First-principles data

compound; space group; case; method; remark; result
ordered PbSe0.5Te0.5; Pmm2; +2.4% [010] uniaxial strain, lateral dimensions fixed; HISS; without LO-TO splitting; highest phonon wavenumber at q = 0 (without LO–TO splitting) 99 cm-1
Ga3SiCN3; Pm; -; SCAN+rVV10; -; cell volume per atom 11 Å³ per atom